DFT results

## amorphous InGaZnO4, O atom (bonded to 3 In and 1 Ga; 2.67 Å from the defect) at an O vacancy (charge 0; the missing O was bonded to 3 In and 1 Ga; nearest metals In at 1.8 Å, In at 2.0 Å, In at 2.2 Å, Ga at 2.4 Å and Ga at 3.3 Å)
r2SCAN results
remark: such values missed their lab check; a learned potential made the glass
oxygen-17 quadrupolar coupling C_Q: -2.19 MHz
EFG asymmetry parameter η: 0.82

## amorphous form of Ga₂O₃, O atom (bonded to 3 Ga; 3.27 Å from the defect) at an O vacancy holding two H (charge 0; as two H on metals; the missing O was bonded to 4 Ga; nearest metals Ga at 1.8 Å, Ga at 2.1 Å, Ga at 2.2 Å, Ga at 2.3 Å and Ga at 3.2 Å)
LAK on r²SCAN geometries results
remark: such values missed their lab check; a learned potential made the glass
oxygen-17 quadrupolar coupling C_Q: 5.25 MHz

## amorphous In-Ga-Zn-O (In:Ga:Zn = 1:1:2), O atom (bonded to 1 Ga and 3 Zn; to 1 In, 1 Ga and 1 Zn without the defect; 2.18 Å from the defect) at an O vacancy (charge +2; the missing O was bonded to 2 Ga and 1 Zn; nearest metals Zn at 1.9 Å, Ga at 2.2 Å, Zn at 2.5 Å, Zn at 2.6 Å and Ga at 2.9 Å)
r2SCAN results
remark: such values missed their lab check; a learned potential made the glass; includes a lasting rearrangement of the glass; the sign means little, as η is near 1
oxygen-17 quadrupolar coupling C_Q: 3.36 MHz
EFG asymmetry parameter η: 0.91

## amorphous In-Ga mixed oxide with a molar In-to-Ga ratio of 3:1, O atom (bonded to 2 In and 1 Ga; to 3 In and 1 Ga without the defect; 3.85 Å from the defect) at interstitial H (charge +1; as a hydroxyl; nearest metals In at 2.5 Å, In at 2.7 Å, In at 2.7 Å, In at 2.9 Å and In at 3.0 Å)
LAK on r²SCAN geometries results
remark: such values missed their lab check; a learned potential made the glass; includes a lasting rearrangement of the glass
oxygen-17 quadrupolar coupling C_Q: 4.92 MHz

## amorphous In-Ga-Zn-O (In:Ga:Zn = 2:1:1), O atom (bonded to 3 In and 1 Ga at 2.07 to 2.21 Å), defect-free, quenched sample 4
r2SCAN results
remark: such values missed their lab check; a learned potential made the glass
oxygen-17 quadrupolar coupling C_Q: 2.87 MHz
EFG asymmetry parameter η: 0.73

## amorphous In-Ga-Zn-O (In:Ga:Zn = 3:1:2), O atom (bonded to 2 In and 1 Ga; 3.36 Å from the defect) at an O vacancy (charge 0; the missing O was bonded to 1 In, 1 Ga and 2 Zn; nearest metals In at 1.4 Å, Zn at 1.8 Å, Zn at 2.6 Å, Ga at 3.0 Å and Ga at 3.6 Å)
r2SCAN results
remark: such values missed their lab check; a learned potential made the glass
oxygen-17 quadrupolar coupling C_Q: 5.17 MHz
EFG asymmetry parameter η: 0.52

## amorphous In-Ga-Zn-O (In:Ga:Zn = 10:1:1), O atom (bonded to 3 In and 1 Zn; 3.14 Å from the defect) at an O vacancy holding one H (charge +1; as H on metal; the missing O was bonded to 4 In; nearest metals In at 2.2 Å, In at 2.2 Å, In at 2.5 Å, In at 3.1 Å and Zn at 3.4 Å)
LAK on r²SCAN geometries results
remark: such values missed their lab check; a learned potential made the glass
oxygen-17 quadrupolar coupling C_Q: 1.93 MHz

## amorphous In-Ga-Zn-O (In:Ga:Zn = 2:2:1), O atom (bonded to 2 In and 1 Ga at 1.92 to 2.10 Å), defect-free, quenched sample 3
HSE06 on r²SCAN geometries results
remark: such values missed their lab check; a learned potential made the glass
oxygen-17 quadrupolar coupling C_Q: 4.81 MHz

## amorphous In-Ga-Zn-O (In:Ga:Zn = 4:2:3), O atom (bonded to 3 In and 1 Zn; 3.88 Å from the defect) at interstitial H (charge -1; as a hydroxyl; nearest metals In at 2.4 Å, In at 2.5 Å, Ga at 2.9 Å, Ga at 2.9 Å and In at 3.1 Å)
LAK on r²SCAN geometries results
remark: such values missed their lab check; a learned potential made the glass; it may ionize in a larger cell; metals trap two of the electrons, and in HSE06 such forms are almost never as stable as charge +1; includes a lasting rearrangement of the glass
oxygen-17 quadrupolar coupling C_Q: -2.25 MHz

## amorphous In-Ga-Zn oxide (In:Ga:Zn = 1:2:1), O atom (bonded to 3 In and 1 Ga; 3.45 Å from the defect) at interstitial H (charge +1; as a hydroxyl; nearest metals Zn at 2.4 Å, Ga at 2.4 Å, In at 2.4 Å, Ga at 2.8 Å and In at 2.8 Å)
LAK on r²SCAN geometries results
remark: such values missed their lab check; a learned potential made the glass
oxygen-17 quadrupolar coupling C_Q: 1.46 MHz

## amorphous In-Zn mixed oxide with a molar In-to-Zn ratio of 1:3, O atom (of a hydroxyl; neighbours Zn at 1.97 Å (which has 4 O), Zn at 2.07 Å (4 O), Zn at 2.15 Å (4 O); H at 1.006 Å; 1.01 Å from the defect) at interstitial H (charge +1; as a hydroxyl; nearest metals Zn at 2.4 Å, Zn at 2.5 Å, Zn at 2.6 Å, In at 2.7 Å and Zn at 2.8 Å)
LAK on r²SCAN geometries results
remark: such values missed their lab check; a learned potential made the glass; includes a lasting rearrangement of the glass
oxygen-17 quadrupolar coupling C_Q: -4.47 MHz
EFG asymmetry parameter η: 0.35